{"formula": "CsAl3Sb2Te2", "sg": "P42/mmc", "xc": "r2SCAN+rVV10", "magnetic moment per atom [μ_B/atom]": 0.0}
{"formula": "tetragonal SrLaBiTe (strontium lanthanum bismuth telluride)", "sg": "P4/mmm, no. 123", "xc": "r2SCAN+rVV10", "magnetic moment per atom [μ_B/atom]": 0.0}
{"formula": "pyrochlore Y2Hf2O7", "sg": "Fd-3m", "xc": "r2SCAN", "magnetic moment per atom [μ_B/atom]": 0.0}
{"formula": "tetragonal intermetallic La3ThNb8Al16", "sg": "I4/mmm, no. 139", "xc": "r2SCAN", "magnetic moment per atom [μ_B/atom]": 0.0}
{"formula": "rhombohedral HS2Sc", "sg": "R3m, no. 160", "xc": "r2SCAN", "magnetic moment per atom [μ_B/atom]": 0.0}
{"formula": "orthorhombic Y2Sc3Si4 (yttrium scandium silicide)", "sg": "Pnma, no. 62", "xc": "LDA", "magnetic moment per atom [μ_B/atom]": 0.0}
{"formula": "hexagonal As2Cl9Rb3", "sg": "P63/mmc, no. 194", "xc": "r2SCAN", "magnetic moment per atom [μ_B/atom]": 0.0}
{"formula": "orthorhombic V4O9 (vanadium oxide)", "sg": "Pbcn, no. 60", "xc": "r2SCAN+U", "remark": "the magnetic order is undecided", "magnetic moment per atom [μ_B/atom]": 0.2}
{"formula": "Cu3AsSe2", "sg": "P-6m2", "xc": "r2SCAN", "magnetic moment per atom [μ_B/atom]": 0.0}
{"formula": "3R-AgNiO2", "xc": "PBEsol", "magnetic moment per atom [μ_B/atom]": 0.0}
{"formula": "trigonal Hf11Al3B16 (hafnium aluminum boride)", "sg": "P-3m1, no. 164", "xc": "r2SCAN", "magnetic moment per atom [μ_B/atom]": 0.0}
{"formula": "MgIrSi", "sg": "Pnma", "xc": "r2SCAN", "magnetic moment per atom [μ_B/atom]": 0.0}
{"formula": "orthorhombic ScCo2Si (scandium cobalt silicide)", "sg": "Cmcm, no. 63", "xc": "r2SCAN", "magnetic moment per atom [μ_B/atom]": 0.0}
{"formula": "hexagonal CN2OsRe6", "sg": "P-6m2, no. 187", "xc": "r2SCAN", "magnetic moment per atom [μ_B/atom]": 0.0}
{"formula": "tetragonal intermetallic LuMn23Co24", "sg": "I4/mmm, no. 139", "xc": "r2SCAN", "magnetic moment per atom [μ_B/atom]": 2.0}
{"formula": "hexagonal Hf4WC5 (hafnium tungsten carbide)", "sg": "P63/mmc, no. 194", "xc": "r2SCAN", "magnetic moment per atom [μ_B/atom]": 0.0}
{"formula": "triclinic Mg8Hg3MoTe12 (magnesium mercury molybdenum telluride)", "sg": "P1, no. 1", "xc": "r2SCAN+rVV10", "magnetic moment per atom [μ_B/atom]": 0.0}
{"formula": "orthorhombic Na2O11Si5", "sg": "Cmc21, no. 36", "xc": "r2SCAN", "magnetic moment per atom [μ_B/atom]": 0.0}
{"formula": "rhombohedral Hf3N2Sb2", "sg": "R-3m, no. 166", "xc": "r2SCAN", "magnetic moment per atom [μ_B/atom]": 0.0}
{"formula": "Zr2ZnN", "sg": "P63/mmc", "xc": "r2SCAN", "magnetic moment per atom [μ_B/atom]": 0.0}
{"formula": "Cu5Zn8", "sg": "I-43m", "xc": "r2SCAN", "magnetic moment per atom [μ_B/atom]": 0.0}
{"formula": "Sc2Ta3Hg2C4", "sg": "P-3m1", "xc": "r2SCAN", "magnetic moment per atom [μ_B/atom]": 0.0}
{"formula": "rhombohedral TiRuO3 (titanium ruthenium oxide)", "sg": "R-3, no. 148", "xc": "r2SCAN+U+rVV10", "magnetic moment per atom [μ_B/atom]": 0.0}
{"formula": "rhombohedral Cu15TaNb4S20 (copper tantalum niobium sulfide)", "sg": "R3m, no. 160", "xc": "r2SCAN", "magnetic moment per atom [μ_B/atom]": 0.0}